Simulation summary

h-BN in P63/mmc, interstitial H next to interstitial H, at the measured lattice, charge +1, spin 1/2, about Cs symmetry
functional: r²SCAN on HSE06 geometries
remark: this charge is never the stable one
net spin on all the B atoms: 0.09 electrons
net spin on all the H atoms: 0.33 electrons
net spin on all the N atoms: 0.57 electrons

(111)-oriented TiN with O on every N site of the next growth layer and H attached to one of every three such O atoms, C atom (bonded to 3 H and N; one of 2 alike) of intact adsorbed HNMe2, adsorbed at an areal density of 1.08/nm²
functional: RPBE ΔSCF on r²SCAN+rVV10 geometries
remark: its lab check passed, but had no case like this; an idealized termination; at best metastable, as a reacted form is lower; the hole is probably overscreened in this small cell
core-level C 1s binding energy (from the Fermi level, calibrated to one measured line): 287.27 eV

a-SiO2 (4.1 OH/nm²), reaction O-H* + HfCp(NMe2)3 → O-Hf(C5H5)(NMe2)2* + HNMe2 (HfCp(NMe2)3 = (cyclopentadienyl)tris(dimethylamido)hafnium) at a full inhibitor layer of butyltrihydroxysilane (bound by Si(nBu)(OH)3 + H* → SiC4H11O2* + H2O; 2.8 per nm²), supercell area 1.45 nm², p_gas = 10 Pa
functional: transition-state theory on rev-vdW-DF2//r²SCAN+rVV10
remark: not checked against measurements; an unconfirmed saddle; one patch of a glass that a learned potential made; the separated products may be too high; the slab has a lower form; with estimated vibrations
log10 of the net rate per site in s⁻¹, ignoring competing reactions (150 °C): -13.1
log10 of the net rate per site in s⁻¹, ignoring competing reactions (250 °C): -11.6
log10 of the net rate per site in s⁻¹, ignoring competing reactions (350 °C): -10.5

a-InGaZnO (In:Ga:Zn = 1:2:1), Ga atom (bonded to 5 O; to 4 O without the defect; 3.62 Å from the defect) at an O vacancy (charge +2; the missing O was bonded to 3 Ga; nearest metals Ga at 2.5 Å, Ga at 2.6 Å, Ga at 2.8 Å, Zn at 3.5 Å and Ga at 3.6 Å)
functional: r²SCAN
remark: not checked against measurements; a learned potential made the glass; includes a lasting rearrangement of the glass; without the cell's charged background, about 0.2 eV higher per unit of positive charge; with the core hole its sign may differ
initial-state Ga 1s binding-energy shift (relative to its element's mean in the defect-free film): 0.03 eV
initial-state Ga 1s binding-energy shift (relative to the same atom without the defect): -0.13 eV

organosilicate glass (SiCOH) with two methyl groups to three Si (modelled as Si27C18O45H54), reaction Si-CH3 + H2O → Si-OH + CH4 of one molecule with one Si-CH3 bond, at one 1.84 Å bond picked as typical, with the attacked Si bonded to 3 O and 1 C, and the leaving C to 3 H and 1 Si at angles of 110°, 111° and 111° to the bond
functional: transition-state theory on r²SCAN+rVV10
remark: not checked against measurements; the glass is a bond-switching model; no tunnelling or back reaction
log10 of the prefactor in s⁻¹ (including the zero-point term, 25 °C): 12.6
log10 of the rate constant in s⁻¹ (once the molecule is beside the bond, 400 °C): -4.2
log10 of the rate per bond in s⁻¹ (in equilibrium with the gas at 1 bar, 400 °C): -7.9
log10 of the prefactor in s⁻¹ (including the zero-point term, 400 °C): 11.4
log10 of the rate constant in s⁻¹ (once the molecule is beside the bond, 900 °C): 2.0
log10 of the rate per bond in s⁻¹ (in equilibrium with the gas at 1 bar, 900 °C): -2.5

MgO in Fm-3m, B on Mg's site, charge 0, spin 1/2, about C3v symmetry, nucleus: Mg with 6 O at 2.03 to 2.12 Å and 1 B at 2.53 Å, 2.53 Å from the atom with the most spin, mean of 3 alike
functional: r²SCAN on HSE06 geometries
quadrupole coupling eQVzz/h of ²⁵Mg: -1.57 MHz
net spin on the atom (in its Voronoi cell): 0.006 electrons

(3-dimethylaminopropyl)dimethylindium adsorbed on hydroxylated α-Al2O3(0001), with 15.3 bridging OH per nm², coverage 0.73 per nm², intact
functional: r²SCAN+rVV10
deformation energy of the surface: 0.06 eV
deformation energy of the adsorbate: 0.25 eV
interaction energy of the deformed adsorbate and surface: -1.14 eV
nonlocal dispersion term of the adsorption energy: -0.49 eV

bond-breaking step H2O* → OH* + H* on oxygen-precovered iridium (111), 5.8 O nm⁻², in-plane cell area 1.03 nm²
functional: rev-vdW-DF2
remark: not checked against measurements
reaction energy (each species adsorbed separately): 0.46 eV

PF3 on Co/Si-terminated CoSi(100) with 15.4 preadsorbed Si atoms per nm², in-plane cell area 1.56 nm²
functional: r²SCAN+rVV10//rev-vdW-DF2
remark: the same calculation in rev-vdW-DF2 missed its lab check on clean surfaces; the layer is metastable; the slab's lower magnetic state isn't used
adsorption energy (negative if bound): -0.32 eV

dissociation of adsorbed CH3C(CH)NH into adsorbed CH3C(CH)N and H on the Al/Ni-terminated NiAl(110) surface
functional: harmonic transition-state theory on RPBE//rev-vdW-DF2
log10 of the forward rate constant in s⁻¹ (200 °C): -3.3
log10 of the forward rate constant in s⁻¹ (300 °C): -0.6
log10 of the forward rate constant in s⁻¹ (400 °C): 1.4
log10 of the backward rate constant in s⁻¹ (300 °C, per site at unit coverages): 3.0

hafnium (Hf) in P63/mmc, No. 194, H_i, alternative low-energy site, H coordinated by 6 Hf, 2.23 Å from the nearest ideal Hf position
functional: r²SCAN
shortest H-Hf distance: 2.26 Å

dissociative (e,2e) reaction of gas-phase MoCl(CO)3 leading to neutral Mo(CO)3 and the Cl⁺ ion
functional: ωB97M-V//ωB97X-D3(BJ)
remark: not checked against measurements
thermochemical threshold energy at 0 K: 16.76 eV

H3O⁺-promoted hydrolysis of the Si–N bond of the Si3N4 model cluster Si(NH2)2(OH)-NHSiH3 in water, plus 3 explicit H2O, etchant conc. 1 M, proceeding associatively
functional: ωB97M-V/SMD//B3LYP-D4
remark: this method missed its lab check; probably overstates the barrier, as another protonated group would leave first; ωB97M-V's Si-N barriers are far below those from measured etch rates
Gibbs energy barrier at 25 °C (largest rise from the reactants or any minimum reached first): 60.5 kJ/mol
log10 of the Eyring rate per bond in s⁻¹ (25 °C, 1 mol/L of etchant): 2.2

gas-phase reaction W(CF3)F5 → WF5 + CF3
functional: a collision-limit estimate on ωB97M-V//PBE0-D3(BJ)
remark: not checked against measurements
log10 of an upper bound on the high-pressure rate constant in s⁻¹ (200 °C): 2.2
log10 of an upper bound on the high-pressure rate constant in s⁻¹ (300 °C): 5.3
log10 of an upper bound on the high-pressure rate constant in s⁻¹ (400 °C): 7.4

inward diffusion of O at the ferromagnetic Co(0001) surface, O coverage 2.1 atoms/nm², from the most stable surface site to the most stable subsurface site up to 2.15 Å deep
functional: BEEF-vdW + harmonic transition-state theory on rescaled rev-vdW-DF2 geometries and vibrations
log10 of the rate constant in s⁻¹ (200 °C): -14.5
log10 of the rate constant in s⁻¹ (300 °C): -9.8
log10 of the rate constant in s⁻¹ (400 °C): -6.4

a-InGaZnO (In:Ga:Zn = 4:1:1), O atom (neighbours Ga at 1.82 Å (which has 4 O), Zn at 2.07 Å (5 O), In at 2.10 Å (6 O); 2.65 Å from the defect) at interstitial H (charge -1; as H on metal; nearest metals In at 1.7 Å, In at 2.1 Å, In at 3.1 Å, Ga at 3.2 Å and Ga at 3.4 Å)
functional: r²SCAN
remark: such values missed their lab check; a learned potential made the glass; usually not the lowest form at this charge
quadrupole coupling C_Q of ¹⁷O: 6.17 MHz
field-gradient asymmetry η: 0.18